With r²SCAN + SOC, we obtain for electrons as charge carriers in triclinic PtS4F [P-1] a Seebeck coefficient at 900 K (doping 1e+18 per cm³) of -773 μV/K, a Seebeck coefficient at 900 K (doping 1e+19 per cm³) of -574 μV/K, a Seebeck coefficient at 900 K (doping 1e+20 per cm³) of -377 μV/K and a Seebeck coefficient at 900 K (doping 1e+21 per cm³) of -187 μV/K.
With r²SCAN + SOC, we obtain for hole transport in orthorhombic YBiO3 [Pnma] a Seebeck coefficient at 900 K (doping 1e+18 per cm³) of 712 μV/K, a Seebeck coefficient at 900 K (doping 1e+19 per cm³) of 514 μV/K, a Seebeck coefficient at 900 K (doping 1e+20 per cm³) of 319 μV/K and a Seebeck coefficient at 900 K (doping 1e+21 per cm³) of 145 μV/K.
With r²SCAN + SOC, we obtain for holes in MgBe2As2 [P-3m1] (remark: The undoped crystal's own electrons and holes change the coefficient by 10 μV/K or more up to 10¹⁸ per cm³ at 900 K, and the second set's often at heavier doping and lower temperature too. Those values hang on the gap, and on giving electrons and holes the same relaxation time. r2SCAN usually makes a gap too narrow. HSE06 gives these bands a gap of 0.84 eV) a Seebeck coefficient at 900 K (doping 1e+18 per cm³) of 319 μV/K, a Seebeck coefficient at 900 K (doping 1e+19 per cm³) of 400 μV/K, a Seebeck coefficient at 900 K (doping 1e+20 per cm³) of 226 μV/K and a Seebeck coefficient at 900 K (doping 1e+21 per cm³) of 94 μV/K.
Calculations on electrons as charge carriers in Aurivillius-phase BaBi2Ta2O9 [I4/mmm] with r²SCAN + SOC yield a Seebeck coefficient at 900 K (doping 1e+18 per cm³) of -673 μV/K, a Seebeck coefficient at 900 K (doping 1e+19 per cm³) of -475 μV/K, a Seebeck coefficient at 900 K (doping 1e+20 per cm³) of -278 μV/K and a Seebeck coefficient at 900 K (doping 1e+21 per cm³) of -99 μV/K.
With HSE06 + SOC, we obtain for electrons as charge carriers in triclinic La2Mo2O9 [P1] (remark: The electrons are so heavy that they may hop rather than move in bands, which the calculation assumes) a Seebeck coefficient at 900 K (doping 1e+18 per cm³) of -791 μV/K, a Seebeck coefficient at 900 K (doping 1e+19 per cm³) of -592 μV/K, a Seebeck coefficient at 900 K (doping 1e+20 per cm³) of -394 μV/K and a Seebeck coefficient at 900 K (doping 1e+21 per cm³) of -198 μV/K.
Calculations on electrons in Zn2SnGeAs4 [I-4] with r²SCAN + SOC (remark: The undoped crystal's own electrons and holes change the coefficient by 10 μV/K or more up to 10¹⁸ per cm³ at 900 K, and the second set's often at heavier doping and lower temperature too. Those values hang on the gap, and on giving electrons and holes the same relaxation time. r2SCAN usually makes a gap too narrow. HSE06 gives these bands a gap of 0.82 eV) yield a Seebeck coefficient at 900 K (doping 1e+18 per cm³) of -213 μV/K, a Seebeck coefficient at 900 K (doping 1e+19 per cm³) of -195 μV/K and a Seebeck coefficient at 900 K (doping 1e+20 per cm³) of -162 μV/K.
Calculations on electrons as charge carriers in monoclinic Hf2ZrSe6 [C2/m] with r²SCAN + SOC (remark: The undoped crystal's own electrons and holes change the coefficient by 10 μV/K or more up to 10¹⁸ per cm³ at 600 K and up to 10¹⁹ at 900 K, and the second set's often at heavier doping and lower temperature too. Those values hang on the gap, and on giving electrons and holes the same relaxation time. r2SCAN usually makes a gap too narrow. HSE06 gives these bands a gap of 0.77 eV) yield a Seebeck coefficient at 900 K (doping 1e+18 per cm³) of -57 μV/K, a Seebeck coefficient at 900 K (doping 1e+19 per cm³) of -259 μV/K, a Seebeck coefficient at 900 K (doping 1e+20 per cm³) of -285 μV/K and a Seebeck coefficient at 900 K (doping 1e+21 per cm³) of -116 μV/K.
With HSE06 + SOC, we obtain for hole transport in tetragonal Sr3O(CO4) [I4/mcm] a Seebeck coefficient at 900 K (doping 1e+18 per cm³) of 798 μV/K, a Seebeck coefficient at 900 K (doping 1e+19 per cm³) of 600 μV/K, a Seebeck coefficient at 900 K (doping 1e+20 per cm³) of 404 μV/K and a Seebeck coefficient at 900 K (doping 1e+21 per cm³) of 223 μV/K.
With r²SCAN + SOC, we obtain for hole transport in tetragonal Ba3Sc2O6 [I4/mmm] a Seebeck coefficient at 900 K (doping 1e+18 per cm³) of 752 μV/K, a Seebeck coefficient at 900 K (doping 1e+19 per cm³) of 554 μV/K, a Seebeck coefficient at 900 K (doping 1e+20 per cm³) of 358 μV/K and a Seebeck coefficient at 900 K (doping 1e+21 per cm³) of 176 μV/K.
With HSE06 + SOC, we obtain for hole transport in rhombohedral MgSe [R3m] a Seebeck coefficient at 900 K (doping 1e+18 per cm³) of 732 μV/K, a Seebeck coefficient at 900 K (doping 1e+19 per cm³) of 534 μV/K, a Seebeck coefficient at 900 K (doping 1e+20 per cm³) of 338 μV/K and a Seebeck coefficient at 900 K (doping 1e+21 per cm³) of 159 μV/K.
Calculations on electrons as charge carriers in triclinic Na7Al3O8 [P-1] with r²SCAN + SOC yield a Seebeck coefficient at 900 K (doping 1e+18 per cm³) of -531 μV/K, a Seebeck coefficient at 900 K (doping 1e+19 per cm³) of -335 μV/K and a Seebeck coefficient at 900 K (doping 1e+20 per cm³) of -154 μV/K.
Calculations on hole transport in monoclinic C12H6N4O2Zn [Pc] with r²SCAN + SOC yield a Seebeck coefficient at 900 K (doping 1e+18 per cm³) of 696 μV/K, a Seebeck coefficient at 900 K (doping 1e+19 per cm³) of 498 μV/K, a Seebeck coefficient at 900 K (doping 1e+20 per cm³) of 300 μV/K and a Seebeck coefficient at 900 K (doping 1e+21 per cm³) of 108 μV/K.
With r²SCAN + SOC, we obtain for electrons in Sn3As4 [P-43m] (remark: The undoped crystal's own electrons and holes change the coefficient by 10 μV/K or more up to 10¹⁸ per cm³ at 900 K, and the second set's often at heavier doping and lower temperature too. Those values hang on the gap, and on giving electrons and holes the same relaxation time. r2SCAN usually makes a gap too narrow. HSE06 gives these bands a gap of 1.09 eV) a Seebeck coefficient at 900 K (doping 1e+18 per cm³) of -376 μV/K, a Seebeck coefficient at 900 K (doping 1e+19 per cm³) of -409 μV/K, a Seebeck coefficient at 900 K (doping 1e+20 per cm³) of -231 μV/K and a Seebeck coefficient at 900 K (doping 1e+21 per cm³) of -100 μV/K.
Calculations on electrons in CaLaAl3O7 [P21] with r²SCAN + SOC yield a Seebeck coefficient at 900 K (doping 1e+18 per cm³) of -559 μV/K, a Seebeck coefficient at 900 K (doping 1e+19 per cm³) of -362 μV/K, a Seebeck coefficient at 900 K (doping 1e+20 per cm³) of -175 μV/K and a Seebeck coefficient at 900 K (doping 1e+21 per cm³) of -35 μV/K.
Calculations on electrons in tetragonal LaOCl [P4/nmm] with r²SCAN + SOC yield a Seebeck coefficient at 900 K (doping 1e+18 per cm³) of -612 μV/K, a Seebeck coefficient at 900 K (doping 1e+19 per cm³) of -415 μV/K, a Seebeck coefficient at 900 K (doping 1e+20 per cm³) of -223 μV/K and a Seebeck coefficient at 900 K (doping 1e+21 per cm³) of -71 μV/K.
With r²SCAN + SOC, we obtain for holes in Sr3Nb2O8 [R-3m] a Seebeck coefficient at 900 K (doping 1e+18 per cm³) of 865 μV/K, a Seebeck coefficient at 900 K (doping 1e+19 per cm³) of 666 μV/K, a Seebeck coefficient at 900 K (doping 1e+20 per cm³) of 468 μV/K and a Seebeck coefficient at 900 K (doping 1e+21 per cm³) of 270 μV/K.
With r²SCAN + SOC, we obtain for electrons as charge carriers in triclinic C12H12F4O8Zn [P-1] a Seebeck coefficient at 900 K (doping 1e+18 per cm³) of -720 μV/K, a Seebeck coefficient at 900 K (doping 1e+19 per cm³) of -522 μV/K, a Seebeck coefficient at 900 K (doping 1e+20 per cm³) of -322 μV/K and a Seebeck coefficient at 900 K (doping 1e+21 per cm³) of -111 μV/K.
Calculations on hole transport in rhombohedral SrBiO3 [R3] with r²SCAN + SOC (remark: The holes are so heavy that they may hop rather than move in bands, which the calculation assumes) yield a Seebeck coefficient at 900 K (doping 1e+18 per cm³) of 856 μV/K, a Seebeck coefficient at 900 K (doping 1e+19 per cm³) of 658 μV/K, a Seebeck coefficient at 900 K (doping 1e+20 per cm³) of 459 μV/K and a Seebeck coefficient at 900 K (doping 1e+21 per cm³) of 256 μV/K.
With HSE06 + SOC, we obtain for electrons as charge carriers in scrutinyite-type SnO2 a Seebeck coefficient at 900 K (doping 1e+18 per cm³) of -443 μV/K, a Seebeck coefficient at 900 K (doping 1e+19 per cm³) of -250 μV/K and a Seebeck coefficient at 900 K (doping 1e+20 per cm³) of -91 μV/K.
With r²SCAN + SOC, we obtain for electrons as charge carriers in rhombohedral BiAsTeSe2 [R3m] (remark: The undoped crystal's own electrons and holes change the coefficient by 10 μV/K or more up to 10¹⁹ per cm³ at 600 K and up to 10¹⁹ at 900 K, and the second set's often at heavier doping and lower temperature too. Those values hang on the gap, and on giving electrons and holes the same relaxation time. r2SCAN usually makes a gap too narrow. HSE06 gives these bands a gap of 0.24 eV) a Seebeck coefficient at 900 K (doping 1e+18 per cm³) of -44 μV/K, a Seebeck coefficient at 900 K (doping 1e+19 per cm³) of -110 μV/K and a Seebeck coefficient at 900 K (doping 1e+20 per cm³) of -144 μV/K.
Calculations on hole transport in monoclinic CuGeSiP3 [Cm] with r²SCAN + SOC (remark: The undoped crystal's own electrons and holes change the coefficient by 10 μV/K or more up to 10²⁰ per cm³ at 300 K, up to 10²⁰ at 600 K and up to 10²⁰ at 900 K, and the second set's often at heavier doping and lower temperature too. Those values, of which some even have their sign reversed, hang on the overlap, and on giving electrons and holes the same relaxation time. r2SCAN can close a real gap. HSE06 gives these bands a gap of 0.37 eV) yield a Seebeck coefficient at 900 K (doping 1e+18 per cm³) of -40 μV/K, a Seebeck coefficient at 900 K (doping 1e+19 per cm³) of -35 μV/K, a Seebeck coefficient at 900 K (doping 1e+20 per cm³) of 7 μV/K and a Seebeck coefficient at 900 K (doping 1e+21 per cm³) of 54 μV/K.
Calculations on hole transport in tetragonal Ga2AlSb3 [I-4m2] with r²SCAN + SOC (remark: The undoped crystal's own electrons and holes change the coefficient by 10 μV/K or more up to 10¹⁹ per cm³ at 900 K, and the second set's often at heavier doping and lower temperature too. Those values hang on the gap, and on giving electrons and holes the same relaxation time. r2SCAN usually makes a gap too narrow. HSE06 gives these bands a gap of 0.96 eV) yield a Seebeck coefficient at 900 K (doping 1e+18 per cm³) of 140 μV/K, a Seebeck coefficient at 900 K (doping 1e+19 per cm³) of 358 μV/K, a Seebeck coefficient at 900 K (doping 1e+20 per cm³) of 189 μV/K and a Seebeck coefficient at 900 K (doping 1e+21 per cm³) of 78 μV/K.
Calculations on hole transport in orthorhombic Ba3SnTeS4 [Cmcm] with HSE06 + SOC yield a Seebeck coefficient at 900 K (doping 1e+18 per cm³) of 745 μV/K, a Seebeck coefficient at 900 K (doping 1e+19 per cm³) of 546 μV/K, a Seebeck coefficient at 900 K (doping 1e+20 per cm³) of 349 μV/K and a Seebeck coefficient at 900 K (doping 1e+21 per cm³) of 152 μV/K.
Calculations on electrons in BaCa(CO3)2 [P21/m] with r²SCAN + SOC yield a Seebeck coefficient at 900 K (doping 1e+18 per cm³) of -751 μV/K, a Seebeck coefficient at 900 K (doping 1e+19 per cm³) of -553 μV/K, a Seebeck coefficient at 900 K (doping 1e+20 per cm³) of -356 μV/K and a Seebeck coefficient at 900 K (doping 1e+21 per cm³) of -167 μV/K.
With HSE06 + SOC, we obtain for electrons as charge carriers in monoclinic Pb2(C2O4)Cl2 [C2/m] a Seebeck coefficient at 900 K (doping 1e+18 per cm³) of -766 μV/K, a Seebeck coefficient at 900 K (doping 1e+19 per cm³) of -568 μV/K, a Seebeck coefficient at 900 K (doping 1e+20 per cm³) of -370 μV/K and a Seebeck coefficient at 900 K (doping 1e+21 per cm³) of -172 μV/K.
Calculations on electrons as charge carriers in tetragonal Ag2MgO4 [I41/a] with r²SCAN + SOC (remark: The undoped crystal's own electrons and holes change the coefficient by 10 μV/K or more up to 10¹⁸ per cm³ at 900 K, and the second set's often at heavier doping and lower temperature too. Those values hang on the gap, and on giving electrons and holes the same relaxation time. r2SCAN usually makes a gap too narrow) yield a Seebeck coefficient at 900 K (doping 1e+18 per cm³) of -709 μV/K, a Seebeck coefficient at 900 K (doping 1e+19 per cm³) of -542 μV/K, a Seebeck coefficient at 900 K (doping 1e+20 per cm³) of -346 μV/K and a Seebeck coefficient at 900 K (doping 1e+21 per cm³) of -165 μV/K.
With r²SCAN + SOC, we obtain for electrons as charge carriers in rhombohedral CsGa7 [R-3m] (remark: The undoped crystal's own electrons and holes change the coefficient by 10 μV/K or more up to 10²¹ per cm³ at 300 K, up to 10²¹ at 600 K and up to 10²¹ at 900 K, and the second set's often at heavier doping and lower temperature too. Those values hang on the overlap, and on giving electrons and holes the same relaxation time. r2SCAN can close a real gap. HSE06 gives these bands no gap) a Seebeck coefficient at 900 K (doping 1e+18 per cm³) of -49 μV/K, a Seebeck coefficient at 900 K (doping 1e+19 per cm³) of -49 μV/K, a Seebeck coefficient at 900 K (doping 1e+20 per cm³) of -49 μV/K and a Seebeck coefficient at 900 K (doping 1e+21 per cm³) of -41 μV/K.
Calculations on hole transport in rhombohedral CaBiO3 [R3] with r²SCAN + SOC (remark: The undoped crystal's own electrons and holes change the coefficient by 10 μV/K or more up to 10¹⁹ per cm³ at 900 K, and the second set's often at heavier doping and lower temperature too. Those values hang on the gap, and on giving electrons and holes the same relaxation time. r2SCAN usually makes a gap too narrow. HSE06 gives these bands a gap of 1.66 eV) yield a Seebeck coefficient at 900 K (doping 1e+18 per cm³) of 267 μV/K, a Seebeck coefficient at 900 K (doping 1e+19 per cm³) of 577 μV/K, a Seebeck coefficient at 900 K (doping 1e+20 per cm³) of 389 μV/K and a Seebeck coefficient at 900 K (doping 1e+21 per cm³) of 187 μV/K.
Calculations on hole transport in monoclinic In6Se7 [P21/m] with r²SCAN + SOC (remark: The undoped crystal's own electrons and holes change the coefficient by 10 μV/K or more up to 10¹⁹ per cm³ at 300 K, up to 10¹⁹ at 600 K and up to 10²⁰ at 900 K, and the second set's often at heavier doping and lower temperature too. Those values, of which some even have their sign reversed, hang on the gap, and on giving electrons and holes the same relaxation time. r2SCAN usually makes a gap too narrow. HSE06 gives these bands a gap of 0.30 eV) yield a Seebeck coefficient at 900 K (doping 1e+18 per cm³) of -63 μV/K, a Seebeck coefficient at 900 K (doping 1e+19 per cm³) of -28 μV/K, a Seebeck coefficient at 900 K (doping 1e+20 per cm³) of 118 μV/K and a Seebeck coefficient at 900 K (doping 1e+21 per cm³) of 57 μV/K.
With HSE, we obtain for electrons in KNdPdO3 [C2/m] a Seebeck coefficient at 900 K (doping 1e+18 per cm³) of -710 μV/K, a Seebeck coefficient at 900 K (doping 1e+19 per cm³) of -512 μV/K, a Seebeck coefficient at 900 K (doping 1e+20 per cm³) of -314 μV/K and a Seebeck coefficient at 900 K (doping 1e+21 per cm³) of -119 μV/K.
Calculations on electrons in AsSe2 [C2] with r²SCAN + SOC (remark: The undoped crystal's own electrons and holes change the coefficient by 10 μV/K or more up to 10¹⁸ per cm³ at 900 K, and the second set's often at heavier doping and lower temperature too. Those values hang on the gap, and on giving electrons and holes the same relaxation time. r2SCAN usually makes a gap too narrow. HSE06 gives these bands a gap of 1.72 eV) yield a Seebeck coefficient at 900 K (doping 1e+18 per cm³) of -691 μV/K, a Seebeck coefficient at 900 K (doping 1e+19 per cm³) of -513 μV/K, a Seebeck coefficient at 900 K (doping 1e+20 per cm³) of -317 μV/K and a Seebeck coefficient at 900 K (doping 1e+21 per cm³) of -133 μV/K.
With HSE06 + SOC, we obtain for holes in Zn2SnGeN4 [I-4] a Seebeck coefficient at 900 K (doping 1e+18 per cm³) of 788 μV/K, a Seebeck coefficient at 900 K (doping 1e+19 per cm³) of 590 μV/K, a Seebeck coefficient at 900 K (doping 1e+20 per cm³) of 392 μV/K and a Seebeck coefficient at 900 K (doping 1e+21 per cm³) of 202 μV/K.